Computed values

compound; symmetry; system; functional; remark; result
VNbS4; Pmmn; -; r2SCAN+rVV10; the magnetic order is undecided; "largest atom-resolved magnetic moment 1.05 μB; net magnetization 0.00 T; lowest energy among non-FM spin configurations, referenced to FM -2 meV per magnetic atom"
Mn2K2O3; P2_1/c; -; r2SCAN+U; -; calculated VBM–CBM gap 1.7 eV
LaYH4; R-3m; -; r2SCAN; -; "shear modulus μ 45 GPa; Young's modulus 111 GPa"
Ti5Ba2O9; P4/mmm; -; r2SCAN; -; magnetization M 0.0 μB per atom
In2Ba; Imma; -; derived from r2SCAN and from the RPA on formation and cohesion (on r2SCAN's orbitals); -; RPA–DFT formation energy discrepancy 0.09 eV per atom
W2O3; R-3c; -; r2SCAN+U; -; "largest atom-resolved magnetic moment 1.28 μB; net magnetization 0.00 T"
AuLi2SiO4; C2/c; -; r2SCAN; -; E_f -2.0 eV per atom
ordered Hf0.125Ti0.875 (321) surface; Im-3m; -; r2SCAN; perhaps lowered by a distortion; surface formation energy 1.9 J m-2
Ca2Al2O5; Ima2; (411) surface; r2SCAN; may be polar; surface formation energy 1.7 J m-2
Cs2S; P6_3/mmc; -; HSE06; -; calculated smallest direct gap 3.03 eV
WSiC2; P6_3/mmc; -; r2SCAN; -; V/N 9 Å3/atom
ordered Bi2Te0.5S2.5; P2_1/m; -; r2SCAN+rVV10; -; "ρ 6.71 g/cm³; energy above the convex hull of competing phases 29 meV per atom; cohesive energy 3.20 eV per atom"